Relaxed structures from a DFT study of Mo at the coincidence interface of Ir(111) with N-terminated TiN(111)

They can include metastable forms and reference structures, such as a clean host or a free molecule. Learned potentials proposed many of the starting structures, and made any amorphous part.

A periodic cell (Ir92MoN52Ti39), relaxed in r2SCAN with the first 42 atoms held:
184
Lattice="10.8748 0 0 -5.4374 9.4178 0 0.0246 1.0838 21.7513" pbc="T T T"
Ti 7.55 0.943 17.796
Ti -0.409 1.743 17.827
Ti 2.505 2.425 17.762
Ti 5.468 3.04 17.786
Ti 0.479 4.67 17.812
Ti 3.389 5.272 17.8
Ti 1.255 7.512 17.805
Ti 4.16 8.182 17.803
Ti -3.866 8.955 17.81
Ti -0.899 9.644 17.826
Ti 8.428 3.881 17.874
Ti 6.262 5.952 17.871
Ti -1.74 6.808 17.893
N 5.825 1.366 18.747
N 0.884 2.955 18.691
N 3.794 3.553 18.684
N -2.586 10.158 18.69
N 8.801 2.199 18.814
N 6.695 4.219 18.769
N -1.159 5.136 18.775
N 1.765 5.807 18.752
N 4.616 6.474 18.802
N -3.465 7.292 18.777
N -0.461 7.974 18.8
N 5.375 9.483 18.754
N 2.506 8.688 18.97
Ir 9.23 3.09 20.644
Ir 5.172 5.687 20.643
Ir -1.414 7.909 20.645
Ir 1.109 3.146 20.675
Ir 3.842 3.274 20.67
Ir 6.533 3.368 20.664
Ir -0.319 5.431 20.665
Ir 2.393 5.567 20.666
Ir 1.184 7.924 20.712
Ir 3.858 7.929 20.713
Ir 6.763 7.881 20.669
Ir 2.51 10.25 20.707
Ir 5.287 10.157 20.667
Ir -2.848 10.258 20.674
Ir -0.138 10.369 20.663
Ir 7.953 5.562 20.823
Ir -0.232 1.308 1.112
Ir 2.49 1.34 1.103
Ir 7.891 1.319 1.121
Ir 5.185 1.368 1.109
Ir -1.6 3.644 1.147
Ir 1.108 3.66 1.113
Ir 3.823 3.704 1.114
Ir 6.523 3.716 1.146
Ir -0.2 6.026 1.108
Ir 2.485 6.027 1.14
Ir 5.217 6.075 1.105
Ir -4.261 8.4 1.112
Ir -1.559 8.412 1.117
Ir 1.125 8.406 1.137
Ir 3.866 8.392 1.132
Ir -2.895 6.065 1.153
Ir 6.56 0.546 3.318
Ir 9.283 0.542 3.324
Ir 1.126 0.557 3.332
Ir 3.832 0.559 3.347
Ir -0.241 2.903 3.334
Ir 2.476 2.909 3.341
Ir 5.208 2.899 3.348
Ir 7.922 2.894 3.337
Ir 1.136 5.261 3.335
Ir 3.86 5.27 3.34
Ir 6.577 5.256 3.331
Ir 2.498 7.612 3.327
Ir 5.221 7.613 3.318
Ir -1.588 5.255 3.36
Ir -2.948 7.614 3.356
Ir -0.22 7.618 3.353
Ir 2.499 4.487 5.55
Ir 7.938 4.451 5.549
Ir -0.235 9.195 5.54
Ir 5.185 9.188 5.532
Ir 1.128 2.121 5.572
Ir 3.834 2.123 5.566
Ir 6.555 2.112 5.563
Ir 9.284 2.114 5.564
Ir -0.217 4.479 5.559
Ir 5.219 4.464 5.553
Ir -1.588 6.832 5.559
Ir 1.133 6.84 5.565
Ir 3.861 6.828 5.571
Ir 6.573 6.817 5.553
Ir -2.968 9.188 5.57
Ir 2.484 9.184 5.566
Ir -0.251 1.329 7.772
Ir 5.155 1.35 7.772
Ir 7.907 1.31 7.783
Ir 2.443 1.376 7.816
Ir -1.557 3.669 7.777
Ir 1.193 3.746 7.789
Ir 3.883 3.696 7.76
Ir 6.59 3.65 7.775
Ir -2.931 6.038 7.795
Ir 5.216 5.953 7.773
Ir -0.208 6.07 7.776
Ir 2.527 6.093 7.785
Ir -4.341 8.351 7.803
Ir -1.661 8.406 7.801
Ir 1.094 8.438 7.782
Ir 3.864 8.401 7.776
Ir 6.375 0.717 9.931
Ir 2.755 3.15 9.94
Ir 6.684 5.056 9.943
Ir -1.504 5.232 9.937
Ir 1.226 5.415 9.937
Ir 5.1 7.294 9.939
Mo -3.066 7.517 9.926
Ir -0.319 7.703 9.948
Ir 2.49 7.889 9.938
Ir 3.593 0.568 9.976
Ir 8.185 2.697 9.951
Ir 0.021 2.916 9.95
Ir -4.686 9.769 9.972
N 3.729 3.61 11.664
N 4.623 6.559 11.746
N 5.907 1.408 11.758
N 8.752 2.156 11.785
N 0.773 2.873 11.812
N 6.662 4.399 11.807
N 1.654 5.76 11.847
N 2.554 8.675 11.766
N 5.423 9.461 11.777
N 2.98 0.667 11.873
N -1.295 5.083 11.915
N -3.291 7.287 11.897
N -0.39 7.927 11.919
Ti 4.24 1.922 12.631
Ti 4.942 4.844 12.639
Ti 1.279 1.174 12.749
Ti 7.092 2.687 12.716
Ti 2.071 4.049 12.694
Ti 2.928 6.994 12.732
Ti 5.855 7.764 12.749
Ti -0.883 3.356 12.777
Ti 7.908 5.575 12.807
Ti 0.005 6.23 12.799
Ti 0.9 9.157 12.768
Ti 3.769 9.911 12.803
Ti -2.014 8.441 12.862
N 5.43 3.127 14.047
N 7.529 0.954 14.081
N -0.43 1.699 14.088
N 2.505 2.417 14.063
N 8.348 3.862 14.11
N 0.412 4.586 14.115
N 3.364 5.303 14.053
N 6.271 6.043 14.108
N 1.272 7.479 14.111
N 4.194 8.205 14.075
N -3.772 8.937 14.116
N -0.819 9.659 14.109
N -1.678 6.757 14.16
Ti 3.784 3.621 15.222
Ti 5.86 1.401 15.263
Ti 8.743 2.162 15.303
Ti 0.802 2.907 15.265
Ti 6.682 4.334 15.296
Ti -1.267 5.083 15.331
Ti 1.72 5.8 15.284
Ti 4.622 6.539 15.278
Ti -3.366 7.259 15.333
Ti -0.384 7.947 15.335
Ti 2.532 8.679 15.298
Ti 5.406 9.444 15.291
Ti -2.512 10.151 15.273
N 4.183 1.921 16.436
N 2.109 4.107 16.437
N 1.243 1.218 16.451
N 7.109 2.638 16.485
N -0.841 3.385 16.485
N 5.021 4.816 16.462
N 7.938 5.55 16.527
N 0.021 6.285 16.499
N 2.936 7.001 16.498
N 5.833 7.73 16.495
N -2.097 8.45 16.488
N 0.848 9.168 16.505
N 3.755 9.899 16.508

A slab (Ir93MoN52Ti39), relaxed in r2SCAN with the first 42 atoms held:
185
Lattice="10.8748 0 0 -5.4374 9.4178 0 0 0 32.82" pbc="T T F"
Ti 7.55 0.943 12.436
Ti 2.505 2.425 12.401
Ti 5.468 3.04 12.425
Ti 3.389 5.272 12.439
Ti 1.255 7.512 12.445
Ti 4.16 8.182 12.442
Ti -3.866 8.955 12.449
Ti 4.538 0.226 12.466
Ti -0.409 1.743 12.467
Ti 8.428 3.881 12.514
Ti 0.479 4.67 12.451
Ti 6.262 5.952 12.511
Ti -1.74 6.808 12.533
N 2.851 0.74 13.329
N 0.884 2.955 13.33
N 3.794 3.553 13.324
N 10.812 0.065 13.394
N 5.825 1.366 13.387
N 6.695 4.219 13.409
N -1.159 5.136 13.415
N 1.765 5.807 13.392
N 4.616 6.474 13.442
N -3.465 7.292 13.416
N -0.461 7.974 13.44
N 8.801 2.199 13.454
N 2.506 8.688 13.609
Ir -0.15 0.739 15.307
Ir 2.589 0.84 15.314
Ir 7.947 0.832 15.347
Ir 5.299 0.951 15.302
Ir -1.645 3.09 15.284
Ir 1.109 3.146 15.314
Ir 3.842 3.274 15.309
Ir 6.533 3.368 15.304
Ir -0.319 5.431 15.304
Ir 2.393 5.567 15.305
Ir 5.172 5.687 15.282
Ir -4.112 7.881 15.308
Ir -1.414 7.909 15.284
Ir 1.184 7.924 15.351
Ir 3.858 7.929 15.352
Ir -2.922 5.562 15.462
N 2.925 0.716 6.503
N 5.857 1.442 6.509
N 8.78 2.174 6.516
N 0.831 2.898 6.504
N 3.767 3.619 6.5
N 6.696 4.344 6.517
N -1.259 5.071 6.519
N 1.671 5.795 6.51
N 4.605 6.518 6.514
N -3.348 7.238 6.519
N -0.422 7.961 6.517
N 2.508 8.69 6.512
N 5.434 9.414 6.511
Ti 1.253 1.207 7.238
Ti 4.179 1.926 7.234
Ti 2.092 4.101 7.235
Ti 5.02 4.828 7.249
Ti 2.931 7 7.25
Ti 9.198 0.483 7.252
Ti 7.103 2.653 7.256
Ti -0.842 3.379 7.256
Ti -2.929 5.551 7.268
Ti 0 6.269 7.261
Ti 5.859 7.729 7.258
Ti -2.092 8.445 7.256
Ti 0.834 9.168 7.251
N 4.594 0.233 8.787
N 7.529 0.962 8.792
N -0.42 1.693 8.786
N 2.508 2.411 8.777
N 5.444 3.137 8.788
N 8.366 3.869 8.808
N 0.41 4.591 8.793
N 3.35 5.306 8.782
N 6.28 6.03 8.807
N -1.682 6.755 8.811
N 1.252 7.483 8.794
N 4.181 8.206 8.791
N -3.766 8.923 8.794
Ti 10.839 0.026 9.909
Ti 2.919 0.706 9.873
Ti 5.849 1.399 9.902
Ti 8.75 2.167 9.927
Ti 0.819 2.911 9.877
Ti 3.782 3.621 9.865
Ti 6.695 4.333 9.919
Ti -1.253 5.077 9.928
Ti 1.711 5.805 9.905
Ti 4.616 6.544 9.922
Ti -3.357 7.245 9.925
Ti -0.402 7.939 9.932
Ti 2.511 8.686 9.913
N 9.194 0.479 11.139
N 1.239 1.211 11.084
N 4.181 1.914 11.078
N 7.115 2.635 11.123
N -0.84 3.385 11.118
N 2.102 4.109 11.08
N 5.026 4.822 11.108
N 0.013 6.288 11.13
N 2.932 7.006 11.136
N 5.837 7.729 11.127
N -2.101 8.445 11.119
N 0.84 9.166 11.138
N -2.93 5.551 11.16
Ir 1.196 0.066 17.503
Ir 3.901 0.078 17.517
Ir 6.59 0.081 17.529
Ir 9.327 0.066 17.531
Ir -0.205 2.393 17.506
Ir 2.514 2.42 17.493
Ir 7.921 2.409 17.501
Ir 5.216 2.454 17.501
Ir -1.571 4.728 17.543
Ir 1.132 4.743 17.502
Ir 3.85 4.79 17.512
Ir 6.554 4.807 17.536
Ir -2.876 7.148 17.547
Ir -0.175 7.113 17.513
Ir 2.508 7.12 17.531
Ir 5.239 7.165 17.498
Ir 1.154 1.634 19.729
Ir 3.872 1.646 19.738
Ir 6.592 1.644 19.722
Ir 9.308 1.631 19.73
Ir -0.213 3.986 19.732
Ir 2.512 3.987 19.721
Ir 5.232 3.997 19.732
Ir 7.949 3.989 19.738
Ir 1.158 6.337 19.729
Ir 3.872 6.347 19.722
Ir 6.588 6.345 19.734
Ir -2.92 8.693 19.743
Ir -0.189 8.707 19.744
Ir 2.519 8.699 19.727
Ir 5.24 8.7 19.72
Ir -1.567 6.342 19.752
Ir 1.172 3.209 21.931
Ir 6.571 3.217 21.942
Ir 3.879 7.896 21.943
Ir -0.207 0.85 21.959
Ir 7.951 0.85 21.962
Ir 2.512 0.862 21.964
Ir 5.242 0.854 21.963
Ir -1.571 3.205 21.965
Ir 3.875 3.205 21.957
Ir -0.197 5.547 21.964
Ir -2.925 5.558 21.97
Ir 2.519 5.564 21.952
Ir 5.232 5.561 21.962
Ir -4.28 7.918 21.956
Ir -1.563 7.911 21.982
Ir 1.167 7.916 21.967
Ir 1.155 0.062 24.15
Ir 6.588 0.066 24.148
Ir 1.178 4.779 24.145
Ir -0.186 7.131 24.15
Ir 3.885 0.078 24.151
Ir 9.315 0.056 24.21
Ir -0.233 2.406 24.188
Ir 2.53 2.436 24.158
Ir 7.939 2.43 24.214
Ir 5.229 2.47 24.208
Ir -1.568 4.778 24.156
Ir 3.876 4.778 24.198
Ir 6.539 4.768 24.22
Ir -2.93 7.128 24.151
Ir 2.555 7.103 24.203
Ir 5.203 7.09 24.212
Ir 1.137 1.611 26.339
Ir 3.845 1.626 26.311
Ir 6.603 1.581 26.31
Mo 9.294 1.625 26.333
Ir 2.395 3.921 26.3
Ir -0.234 3.986 26.34
Ir 7.992 4.007 26.31
Ir -1.53 6.345 26.331
Ir 1.132 6.326 26.309
Ir 6.715 6.418 26.304
Ir -2.905 8.724 26.333
Ir -0.185 8.708 26.328
Ir 2.477 8.734 26.308
Ir 5.268 8.727 26.309

A slab (Ir93MoN52Ti39), relaxed in r2SCAN with the first 42 atoms held:
185
Lattice="10.8748 0 0 -5.4374 9.4178 0 0 0 32.82" pbc="T T F"
Ti 7.55 0.943 12.436
Ti 2.505 2.425 12.401
Ti 5.468 3.04 12.425
Ti 3.389 5.272 12.439
Ti 1.255 7.512 12.445
Ti 4.16 8.182 12.442
Ti -3.866 8.955 12.449
Ti 4.538 0.226 12.466
Ti -0.409 1.743 12.467
Ti 8.428 3.881 12.514
Ti 0.479 4.67 12.451
Ti 6.262 5.952 12.511
Ti -1.74 6.808 12.533
N 2.851 0.74 13.329
N 0.884 2.955 13.33
N 3.794 3.553 13.324
N 10.812 0.065 13.394
N 5.825 1.366 13.387
N 6.695 4.219 13.409
N -1.159 5.136 13.415
N 1.765 5.807 13.392
N 4.616 6.474 13.442
N -3.465 7.292 13.416
N -0.461 7.974 13.44
N 8.801 2.199 13.454
N 2.506 8.688 13.609
Ir -0.15 0.739 15.307
Ir 2.589 0.84 15.314
Ir 7.947 0.832 15.347
Ir 5.299 0.951 15.302
Ir -1.645 3.09 15.284
Ir 1.109 3.146 15.314
Ir 3.842 3.274 15.309
Ir 6.533 3.368 15.304
Ir -0.319 5.431 15.304
Ir 2.393 5.567 15.305
Ir 5.172 5.687 15.282
Ir -4.112 7.881 15.308
Ir -1.414 7.909 15.284
Ir 1.184 7.924 15.351
Ir 3.858 7.929 15.352
Ir -2.922 5.562 15.462
N 2.924 0.715 6.504
N 5.857 1.442 6.509
N 8.78 2.173 6.516
N 0.831 2.898 6.504
N 3.767 3.619 6.5
N 6.696 4.344 6.516
N -1.259 5.071 6.519
N 1.671 5.795 6.51
N 4.605 6.517 6.514
N -3.348 7.237 6.519
N -0.422 7.96 6.517
N 2.508 8.69 6.512
N 5.434 9.413 6.511
Ti 1.253 1.207 7.239
Ti 4.18 1.926 7.234
Ti 2.092 4.101 7.236
Ti 5.02 4.828 7.249
Ti 2.931 7 7.25
Ti 9.198 0.482 7.252
Ti 7.103 2.653 7.256
Ti -0.842 3.379 7.255
Ti -2.929 5.551 7.268
Ti 0 6.269 7.261
Ti 5.859 7.729 7.258
Ti -2.092 8.445 7.256
Ti 0.834 9.167 7.251
N 4.594 0.233 8.787
N 7.529 0.961 8.792
N -0.42 1.693 8.787
N 2.507 2.41 8.778
N 5.444 3.137 8.787
N 8.366 3.868 8.808
N 0.41 4.591 8.793
N 3.35 5.306 8.783
N 6.28 6.03 8.807
N -1.682 6.755 8.812
N 1.251 7.483 8.794
N 4.181 8.206 8.792
N -3.767 8.923 8.794
Ti 10.839 0.026 9.909
Ti 2.919 0.706 9.874
Ti 5.848 1.399 9.901
Ti 8.75 2.167 9.926
Ti 0.819 2.911 9.877
Ti 3.782 3.62 9.865
Ti 6.695 4.334 9.919
Ti -1.253 5.077 9.928
Ti 1.711 5.804 9.905
Ti 4.616 6.544 9.922
Ti -3.357 7.245 9.926
Ti -0.402 7.938 9.931
Ti 2.51 8.685 9.914
N 9.193 0.479 11.139
N 1.239 1.211 11.084
N 4.182 1.914 11.078
N 7.115 2.634 11.123
N -0.84 3.384 11.118
N 2.102 4.109 11.08
N 5.026 4.821 11.108
N 0.012 6.288 11.13
N 2.932 7.006 11.136
N 5.836 7.729 11.126
N -2.102 8.445 11.12
N 0.84 9.166 11.138
N -2.93 5.551 11.16
Ir 1.195 0.067 17.503
Ir 3.899 0.083 17.516
Ir 6.589 0.084 17.526
Ir 9.326 0.065 17.526
Ir -0.205 2.394 17.505
Ir 2.516 2.421 17.494
Ir 7.919 2.409 17.499
Ir 5.213 2.456 17.503
Ir -1.573 4.726 17.54
Ir 1.135 4.744 17.502
Ir 3.851 4.79 17.514
Ir 6.552 4.806 17.541
Ir -2.879 7.148 17.544
Ir -0.177 7.114 17.518
Ir 2.509 7.118 17.529
Ir 5.238 7.162 17.501
Ir 1.155 1.637 19.727
Ir 3.872 1.645 19.746
Ir 6.591 1.645 19.72
Ir 9.308 1.633 19.725
Ir -0.211 3.984 19.728
Ir 2.509 3.986 19.739
Ir 7.948 3.986 19.738
Ir -1.562 6.344 19.739
Ir 1.155 6.34 19.72
Ir 6.589 6.346 19.736
Ir 3.873 6.352 19.736
Ir -2.923 8.694 19.741
Ir -0.193 8.698 19.729
Ir 2.519 8.7 19.72
Ir 5.238 8.702 19.715
Ir 5.236 3.995 19.752
Ir 5.244 0.838 21.939
Ir -2.912 5.562 21.945
Ir 2.507 5.572 21.947
Ir -0.211 0.853 21.954
Ir 2.512 0.86 21.968
Ir 7.953 0.852 21.963
Ir -1.571 3.203 21.966
Ir 1.164 3.206 21.96
Ir 3.872 3.197 21.974
Ir 6.582 3.209 21.964
Ir -0.198 5.551 21.955
Ir 5.234 5.566 21.977
Ir -4.277 7.919 21.954
Ir -1.559 7.906 21.967
Ir 1.159 7.919 21.956
Ir 3.876 7.907 21.953
Ir 3.883 0.064 24.149
Ir -2.924 7.133 24.142
Ir 1.136 0.066 24.164
Ir 6.61 0.078 24.167
Ir 9.31 0.076 24.186
Ir -0.236 2.409 24.205
Ir 2.512 2.424 24.162
Ir 7.973 2.409 24.225
Ir 5.228 2.452 24.199
Ir -1.568 4.754 24.156
Ir 1.185 4.786 24.15
Ir 6.551 4.777 24.205
Ir -0.197 7.139 24.154
Ir 2.544 7.109 24.175
Ir 5.207 7.117 24.189
Ir 3.879 4.808 24.253
Ir 1.181 1.612 26.315
Ir 3.843 1.635 26.34
Ir 6.527 1.658 26.313
Ir 2.466 3.931 26.306
Ir -0.193 4.031 26.315
Mo 5.235 3.968 26.312
Ir 7.927 4.03 26.314
Ir -1.557 6.334 26.332
Ir 1.118 6.344 26.304
Ir 6.66 6.373 26.312
Ir 2.57 8.649 26.293
Ir -2.929 8.698 26.337
Ir -0.176 8.713 26.331
Ir 5.195 8.691 26.298

A slab (Ir93MoN52Ti39), relaxed in r2SCAN with the first 42 atoms held:
185
Lattice="10.8748 0 0 -5.4374 9.4178 0 0 0 32.82" pbc="T T F"
Ti 7.55 0.943 12.436
Ti 2.505 2.425 12.401
Ti 5.468 3.04 12.425
Ti 3.389 5.272 12.439
Ti 1.255 7.512 12.445
Ti 4.16 8.182 12.442
Ti -3.866 8.955 12.449
Ti 4.538 0.226 12.466
Ti -0.409 1.743 12.467
Ti 8.428 3.881 12.514
Ti 0.479 4.67 12.451
Ti 6.262 5.952 12.511
Ti -1.74 6.808 12.533
N 2.851 0.74 13.329
N 0.884 2.955 13.33
N 3.794 3.553 13.324
N 10.812 0.065 13.394
N 5.825 1.366 13.387
N 6.695 4.219 13.409
N -1.159 5.136 13.415
N 1.765 5.807 13.392
N 4.616 6.474 13.442
N -3.465 7.292 13.416
N -0.461 7.974 13.44
N 8.801 2.199 13.454
N 2.506 8.688 13.609
Ir -0.15 0.739 15.307
Ir 2.589 0.84 15.314
Ir 7.947 0.832 15.347
Ir 5.299 0.951 15.302
Ir -1.645 3.09 15.284
Ir 1.109 3.146 15.314
Ir 3.842 3.274 15.309
Ir 6.533 3.368 15.304
Ir -0.319 5.431 15.304
Ir 2.393 5.567 15.305
Ir 5.172 5.687 15.282
Ir -4.112 7.881 15.308
Ir -1.414 7.909 15.284
Ir 1.184 7.924 15.351
Ir 3.858 7.929 15.352
Ir -2.922 5.562 15.462
Mo 6.278 6.034 5.527
N 6.684 4.399 6.335
N 4.663 6.508 6.33
N -3.395 7.2 6.342
N 2.92 0.692 6.489
N 5.864 1.459 6.489
N 8.76 2.194 6.499
N 0.832 2.901 6.477
N 3.786 3.634 6.526
N -1.279 5.085 6.543
N 1.697 5.806 6.492
N -0.441 7.961 6.497
N 2.517 8.679 6.491
N 5.434 9.398 6.534
Ti 1.267 1.227 7.246
Ti 4.182 1.896 7.238
Ti 2.075 4.107 7.243
Ti 0.835 9.169 7.238
Ti 9.163 0.504 7.253
Ti 7.088 2.675 7.29
Ti -0.837 3.363 7.262
Ti 0.031 6.288 7.261
Ti 2.951 7.003 7.286
Ti -2.095 8.432 7.297
Ti 4.932 4.742 7.496
Ti -2.804 5.518 7.515
Ti 5.821 7.866 7.503
N 4.596 0.24 8.743
N 5.453 3.131 8.748
N 3.356 5.317 8.746
N 7.535 0.956 8.75
N -0.426 1.707 8.764
N 2.497 2.399 8.756
N 8.358 3.869 8.769
N 0.427 4.59 8.77
N 6.279 6.027 8.818
N -1.684 6.765 8.772
N 1.243 7.482 8.75
N 4.176 8.2 8.751
N -3.769 8.92 8.756
Ti 10.834 0.034 9.918
Ti 2.888 0.69 9.877
Ti 5.827 1.417 9.878
Ti 8.753 2.197 9.92
Ti 0.82 2.913 9.886
Ti 3.774 3.606 9.888
Ti -1.241 5.079 9.945
Ti 1.74 5.789 9.896
Ti -0.404 7.918 9.91
Ti 2.531 8.695 9.896
Ti 6.696 4.352 9.979
Ti 4.632 6.525 9.975
Ti -3.377 7.221 9.991
N 9.182 0.487 11.137
N 1.24 1.218 11.089
N 4.181 1.899 11.077
N 7.113 2.626 11.118
N -0.835 3.381 11.123
N 2.094 4.105 11.085
N 5.019 4.812 11.123
N 0.026 6.294 11.128
N 2.928 7.012 11.132
N 5.833 7.735 11.142
N -2.096 8.447 11.113
N 0.843 9.164 11.116
N -2.921 5.55 11.175
Ir 1.195 0.068 17.504
Ir 3.901 0.079 17.517
Ir 6.59 0.083 17.528
Ir 9.326 0.065 17.526
Ir -0.204 2.395 17.504
Ir 2.516 2.421 17.494
Ir 7.919 2.411 17.497
Ir 5.213 2.457 17.502
Ir -1.571 4.728 17.542
Ir 1.135 4.746 17.503
Ir 3.849 4.791 17.51
Ir 6.552 4.807 17.538
Ir -2.876 7.15 17.545
Ir -0.174 7.114 17.514
Ir 2.507 7.118 17.531
Ir 5.238 7.163 17.499
Ir 1.155 1.638 19.725
Ir 3.872 1.647 19.742
Ir 6.591 1.647 19.716
Ir 9.309 1.634 19.722
Ir -0.21 3.987 19.728
Ir 2.51 3.988 19.735
Ir 5.234 3.997 19.744
Ir 7.948 3.989 19.732
Ir -1.568 6.344 19.748
Ir 1.158 6.339 19.734
Ir 6.588 6.346 19.732
Ir 3.871 6.351 19.734
Ir -2.92 8.694 19.741
Ir -0.189 8.708 19.742
Ir 2.519 8.699 19.721
Ir 5.239 8.701 19.714
Ir -4.278 7.922 21.948
Ir -0.21 0.854 21.95
Ir 2.512 0.861 21.963
Ir 5.242 0.853 21.958
Ir 7.955 0.853 21.954
Ir -1.57 3.204 21.956
Ir 1.163 3.205 21.955
Ir 3.874 3.201 21.972
Ir 6.58 3.212 21.953
Ir -0.2 5.55 21.963
Ir -2.922 5.561 21.962
Ir 2.514 5.569 21.967
Ir 5.235 5.564 21.972
Ir -1.564 7.912 21.976
Ir 1.165 7.921 21.963
Ir 3.878 7.909 21.953
Ir 1.132 0.066 24.147
Ir 3.891 0.07 24.145
Ir 1.174 4.785 24.148
Ir -2.926 7.131 24.139
Ir -0.192 7.141 24.143
Ir 6.608 0.078 24.161
Ir 9.312 0.073 24.175
Ir -0.238 2.405 24.189
Ir 2.531 2.432 24.16
Ir 7.952 2.421 24.18
Ir 5.228 2.466 24.197
Ir -1.58 4.759 24.152
Ir 3.879 4.782 24.199
Ir 6.54 4.773 24.197
Ir 2.55 7.108 24.193
Ir 5.206 7.094 24.191
Ir 1.174 1.601 26.3
Ir 3.845 1.606 26.306
Ir 6.617 1.669 26.287
Ir 2.385 3.917 26.294
Ir -0.227 4.029 26.299
Ir 7.923 3.959 26.29
Ir -1.55 6.346 26.325
Ir 1.112 6.338 26.303
Ir 6.707 6.417 26.292
Ir -2.916 8.712 26.327
Ir -0.168 8.72 26.328
Ir 2.554 8.707 26.286
Ir 5.191 8.695 26.289

A slab (Ir93MoN52Ti39), relaxed in r2SCAN with the first 42 atoms held:
185
Lattice="10.8748 0 0 -5.4374 9.4178 0 0 0 32.82" pbc="T T F"
Ti 7.55 0.943 12.436
Ti 2.505 2.425 12.401
Ti 5.468 3.04 12.425
Ti 3.389 5.272 12.439
Ti 1.255 7.512 12.445
Ti 4.16 8.182 12.442
Ti -3.866 8.955 12.449
Ti 4.538 0.226 12.466
Ti -0.409 1.743 12.467
Ti 8.428 3.881 12.514
Ti 0.479 4.67 12.451
Ti 6.262 5.952 12.511
Ti -1.74 6.808 12.533
N 2.851 0.74 13.329
N 0.884 2.955 13.33
N 3.794 3.553 13.324
N 10.812 0.065 13.394
N 5.825 1.366 13.387
N 6.695 4.219 13.409
N -1.159 5.136 13.415
N 1.765 5.807 13.392
N 4.616 6.474 13.442
N -3.465 7.292 13.416
N -0.461 7.974 13.44
N 8.801 2.199 13.454
N 2.506 8.688 13.609
Ir -0.15 0.739 15.307
Ir 2.589 0.84 15.314
Ir 7.947 0.832 15.347
Ir 5.299 0.951 15.302
Ir -1.645 3.09 15.284
Ir 1.109 3.146 15.314
Ir 3.842 3.274 15.309
Ir 6.533 3.368 15.304
Ir -0.319 5.431 15.304
Ir 2.393 5.567 15.305
Ir 5.172 5.687 15.282
Ir -4.112 7.881 15.308
Ir -1.414 7.909 15.284
Ir 1.184 7.924 15.351
Ir 3.858 7.929 15.352
Ir -2.922 5.562 15.462
Mo 4.187 1.925 5.479
N 2.985 0.77 6.305
N 5.788 1.461 6.301
N 3.791 3.546 6.303
N 0.012 0.013 6.496
N 8.759 2.178 6.496
N 0.848 2.895 6.495
N 6.688 4.334 6.507
N -1.256 5.07 6.491
N 1.683 5.77 6.488
N 4.617 6.501 6.499
N -3.329 7.257 6.501
N -0.423 7.974 6.506
N 2.493 8.691 6.494
Ti 9.193 0.485 7.268
Ti 1.199 1.219 7.291
Ti 7.143 2.686 7.3
Ti -0.852 3.385 7.271
Ti 2.051 4.121 7.283
Ti 5.062 4.884 7.313
Ti -2.913 5.554 7.279
Ti 0.002 6.254 7.272
Ti 2.936 6.995 7.264
Ti 5.869 7.738 7.276
Ti -2.078 8.389 7.31
Ti 0.861 9.106 7.312
Ti 4.189 1.921 7.805
N 7.513 0.964 8.738
N -0.414 1.685 8.727
N 8.372 3.859 8.743
N 0.422 4.598 8.731
N 3.357 5.288 8.727
N 6.269 6.028 8.745
N -1.686 6.759 8.748
N 1.26 7.491 8.73
N -3.755 8.938 8.741
N 4.599 0.22 8.782
N 2.502 2.415 8.775
N 5.455 3.133 8.784
N 4.181 8.206 8.751
Ti 10.831 0.012 9.917
Ti 2.883 0.666 9.949
Ti 8.79 2.157 9.928
Ti 0.866 2.906 9.891
Ti 3.769 3.67 9.943
Ti 6.678 4.294 9.934
Ti -1.254 5.077 9.92
Ti 1.697 5.844 9.906
Ti 4.604 6.55 9.928
Ti -3.386 7.211 9.936
Ti -0.425 7.986 9.94
Ti 2.524 8.687 9.924
Ti 5.902 1.396 9.971
N 9.2 0.479 11.137
N 1.224 1.212 11.095
N 4.181 1.912 11.098
N 7.134 2.636 11.136
N -0.846 3.389 11.105
N 2.093 4.122 11.09
N 5.033 4.834 11.122
N -2.92 5.555 11.147
N 0.016 6.279 11.117
N 2.93 7.011 11.134
N 5.834 7.726 11.124
N -2.108 8.427 11.131
N 0.848 9.152 11.153
Ir 1.195 0.067 17.503
Ir 3.901 0.079 17.517
Ir 6.591 0.082 17.528
Ir 9.326 0.064 17.526
Ir -0.204 2.393 17.506
Ir 2.517 2.421 17.495
Ir 7.92 2.409 17.498
Ir 5.213 2.456 17.502
Ir -1.571 4.727 17.541
Ir 1.134 4.745 17.504
Ir 3.848 4.791 17.509
Ir 6.553 4.806 17.538
Ir -2.876 7.148 17.546
Ir -0.175 7.113 17.513
Ir 2.507 7.118 17.532
Ir 5.238 7.162 17.498
Ir 1.156 1.637 19.725
Ir 3.873 1.646 19.742
Ir 6.591 1.645 19.716
Ir 9.309 1.632 19.722
Ir -0.21 3.986 19.728
Ir 2.51 3.987 19.735
Ir 5.235 3.997 19.744
Ir 7.949 3.988 19.732
Ir -1.568 6.343 19.748
Ir 1.158 6.338 19.734
Ir 6.588 6.345 19.732
Ir 3.871 6.35 19.734
Ir -2.92 8.693 19.741
Ir -0.189 8.707 19.741
Ir 2.519 8.698 19.722
Ir 5.239 8.7 19.714
Ir -4.277 7.92 21.947
Ir -0.209 0.852 21.95
Ir 2.512 0.86 21.963
Ir 5.243 0.852 21.958
Ir 7.956 0.852 21.954
Ir -1.569 3.203 21.957
Ir 1.163 3.204 21.955
Ir 3.875 3.2 21.972
Ir 6.58 3.21 21.953
Ir -0.2 5.548 21.962
Ir -2.922 5.56 21.962
Ir 2.514 5.568 21.967
Ir 5.236 5.563 21.972
Ir -1.563 7.91 21.977
Ir 1.165 7.919 21.963
Ir 3.879 7.908 21.953
Ir 1.133 0.065 24.147
Ir 3.891 0.069 24.145
Ir 1.175 4.784 24.148
Ir -2.926 7.13 24.139
Ir -0.191 7.14 24.143
Ir 6.608 0.077 24.161
Ir 9.313 0.072 24.176
Ir -0.237 2.404 24.189
Ir 2.531 2.43 24.16
Ir 7.953 2.42 24.18
Ir 5.229 2.465 24.198
Ir -1.579 4.757 24.153
Ir 3.88 4.78 24.199
Ir 6.541 4.772 24.198
Ir 2.551 7.107 24.193
Ir 5.207 7.092 24.191
Ir 1.175 1.6 26.299
Ir 3.845 1.604 26.306
Ir 6.617 1.667 26.287
Ir 2.386 3.916 26.294
Ir -0.227 4.027 26.299
Ir 7.923 3.958 26.29
Ir -1.549 6.345 26.325
Ir 1.113 6.336 26.303
Ir 6.707 6.416 26.293
Ir -2.914 8.71 26.327
Ir -0.168 8.719 26.328
Ir 2.555 8.705 26.285
Ir 5.191 8.693 26.289
